Er₀.₆Sc₀.₄O₁.₅ on an InAlAs₂ substrate was studied in dielectric-dependent PBE0 (remark: a learned potential made the glass; this method failed its lab check; 4f levels left out), where its calculated energy gap of the insulator equals 5.768 eV. Within r2SCAN+rVV10, monolayer WSe2 on Hf(10-10) is found to have an unrelaxed separation energy per unit area of 1.455 J m⁻², an interfacial spacing of 2.25 Å, a contact work function of 3.935 eV and a shift of the vacuum level caused by the 2D overlayer of 0.241 eV. Within HSE06+SOC, Al0.1875Ga0.8125N/In0.0625Al0.9375N on GaN(0001) is found to have a barrier height for electrons going from Al₀.₁₈₇₅Ga₀.₈₁₂₅N to In₀.₀₆₂₅Al₀.₉₃₇₅N of 0.761 eV, a calculated energy gap of Al₀.₁₈₇₅Ga₀.₈₁₂₅N of 3.572 eV and a calculated energy gap of In₀.₀₆₂₅Al₀.₉₃₇₅N of 4.718 eV. amorphous Al0.7Ta0.3O1.8 on SiGe3 was studied in dielectric-dependent PBE0 (remark: a learned potential made the glass; this method failed its lab check), where its calculated energy gap of the insulator equals 6.644 eV. Within HSE06+SOC, the Al₀.₂₅Ga₀.₇₅N–Al₀.₆₈₇₅Ga₀.₃₁₂₅N heterointerface, coherently strained to (0001)-oriented GaN (remark: this method failed a lab check: barrier for holes) is found to have a barrier height for holes going from Al₀.₂₅Ga₀.₇₅N to Al₀.₆₈₇₅Ga₀.₃₁₂₅N of 0.220 eV. Eu/Cd₂SeTe (001) was studied in r2SCAN meta-GGA, where its interfacial energy per unit area (γ_int) equals -5.31 J m⁻². Within HSE06 hybrid DFT, the oxygen interstitial defect at the interface formed by GaAs on the (110) face of germanium (incorporated dose: 1.46x10^14 at/cm2) is found to have an interstitial site energy in the bulk-like region of Ge, referenced to the main interfacial site of 0.22 eV, an energy at an interstitial site in the interface with respect to the main interfacial site of 0.00 eV and a ΔE (interstitial in GaAs interior minus main interface site) of 0.70 eV. Al₂O₃ with a Tl₃Ti metal gate was studied in r2SCAN meta-GGA (remark: a learned potential made the glass), where its vacuum work function of the separated metal slab equals 3.554 eV and its unrelaxed interfacial separation energy per unit area equals 0.657 J m⁻². C2/m Ni3Sn4(001) on F-43m GaAs(100) was studied in r2SCAN+rVV10 (remark: this method failed a lab check: work of separation), where its W_sep equals 1.67 J m⁻². Ta₃N₅ (110) (Cmcm) covered by MgGeP₂ (100) (I4̄2d) was studied in r2SCAN+rVV10, where its W_sep equals 1.11 J m⁻², its shortest interatomic distance across the interface equals 1.75 Å and its interfacial dipole equals 0.58 eV. AgAuF₄ (100) (I4/mcm) covered by Y₂BiO₂ (001) (I4/mmm) was studied in r2SCAN+rVV10, where its shortest interatomic distance across the interface equals 2.25 Å and its interfacial dipole equals -2.67 eV. WB2 on O-terminated diamond(111) was studied in r2SCAN meta-GGA, where its interfacial energy per unit area (γ_int) equals -2.06 J m⁻². Within r2SCAN meta-GGA, Al₂O₃ with a crystalline AlRu metal gate (remark: a learned potential made the glass) is found to have a vacuum work function of the separated metal slab of 4.516 eV and an unrelaxed interfacial separation energy per unit area of 2.124 J m⁻². crystalline Ni3Al on amorphous Al2O3 was studied in r2SCAN with HSE06 band edges (remark: a learned potential made the glass; doubtful), where its p-type Schottky barrier height equals 3.729 eV. Within r2SCAN with HSE06 band edges, W₅Si₃/Si (111), with interfacial Sc (remark: this method failed its lab check) is found to have an n-type Schottky barrier height of 0.24 eV and a p-type Schottky barrier height of 0.88 eV. Within a dielectric-dependent hybrid+SOC, the SrSnO₃–KNbO₃ heterointerface, coherently strained to (001)-oriented BaTiO₃ (remark: this method failed a lab check: barrier for electrons) is found to have a barrier height for electrons going from SrSnO₃ to KNbO₃ of -0.969 eV. Within r2SCAN meta-GGA, ZrO₂ with a largely disordered PdZr metal gate, with 2 interfacial O atoms per nm² (remark: a learned potential made the glass; this method failed its lab check) is found to have an effective work function of 3.878 eV. Within r2SCAN+rVV10 with HSE06 band edges, ML MoS₂ on a ZrC (100) electrode (remark: this method failed a lab check: a barrier's change between two contacts, against spectra) is found to have an n-type Schottky barrier height of 0.184 eV and a p-type Schottky barrier height of 1.894 eV. Within r2SCAN+rVV10, Pm-3m YPd3(110) on R-3m LiRhO2(10-14) (remark: this method failed a lab check: work of separation) is found to have a W_sep of 2.39 J m⁻². Zr₀.₆Hf₀.₄O₂ on a ML MoS₂ substrate was studied in r2SCAN meta-GGA (remark: a learned potential made the glass; this method failed its lab check), where its dielectric film density equals 6.857 g/cm³ and its electronic contribution to the insulator's dielectric constant equals 4.459. the Na₂HgO₂ (110) (I4/mmm)/GaAs (110) (F4̄3m) heterointerface was studied in r2SCAN+rVV10 with HSE06 band edges, where its barrier height for holes going from Na₂HgO₂ to GaAs equals -2.78 eV and its barrier height for electrons going from GaAs to Na₂HgO₂ equals -1.30 eV. Ca on GaN(10-10) was studied in r2SCAN meta-GGA, where its interfacial energy per unit area (γ_int) equals -0.25 J m⁻². the interface between Cu (111) and LiF (110) was studied in r2SCAN+rVV10, where its interfacial separation equals 2.38 Å. an Ir (110) (Fm3̄m) contact to CoSb₃ (110) (Im3̄) was studied in r2SCAN+rVV10 with HSE06 band edges (remark: this method failed a lab check: a barrier's change between two metals on one substrate), where its n-type Schottky barrier height equals 0.54 eV and its p-type Schottky barrier height equals 0.26 eV. interstitial hydrogen segregated at the MoSi₂(001)/Si(110) interface (incorporated dose: 1.59x10^14 at/cm2) was studied in HSE06 hybrid DFT (remark: the contact is strongly strained; an idealized interface; the same calculation in r2SCAN failed its lab check), where its interstitial site energy in the bulk-like region of Si, referenced to the main interfacial site equals 1.81 eV, its energy at an interstitial site in the interface with respect to the main interfacial site equals 0.00 eV and its ΔE (interstitial in MoSi₂ interior minus main interface site) equals 0.98 eV. Within r2SCAN+rVV10, P63/mmc Ti2AlN(0001) on Fm-3m HfO2(111) is found to have a shortest interatomic distance across the interface of 2.06 Å and an interfacial dipole of 1.33 eV. the PdS₂/MoSTe vdW heterojunction was studied in r2SCAN+rVV10 with HSE06 band edges, where its barrier height for electrons going from MoSTe to PdS₂ equals -0.677 eV. Within r2SCAN+rVV10, Tl₂PtCl₆ (100) (Fm3̄m) covered by CoSi (100) (P2₁3) is found to have a shortest interatomic distance across the interface of 2.22 Å and an interfacial dipole of -0.43 eV. BP (111)B (F4̄3m) covered by ZrSe₂ (0001) (P3̄m1) was studied in r2SCAN+rVV10, where its W_sep equals 0.44 J m⁻², its shortest interatomic distance across the interface equals 2.10 Å and its interfacial dipole equals 0.08 eV. ZrH₂ (101) (I4/mmm) covered by TiIr₃ (100) (Pm3̄m) was studied in r2SCAN+rVV10, where its W_sep equals 4.35 J m⁻², its shortest interatomic distance across the interface equals 1.79 Å and its work function difference (TiIr₃ minus ZrH₂) equals 1.38 eV. crystalline CrOs on amorphous HfO2 with 2 O/nm² between them was studied in r2SCAN with HSE06 band edges (remark: a learned potential made the glass; doubtful), where its p-type Schottky barrier height equals 3.496 eV. Within r2SCAN+rVV10 with HSE06 band edges, a VB (010) (Cmcm) contact to AgCu₂PS₄ (010) (Pmn2₁) (remark: this method failed a lab check: a barrier's change between two metals on one substrate) is found to have an n-type Schottky barrier height of 1.58 eV and a p-type Schottky barrier height of 0.91 eV.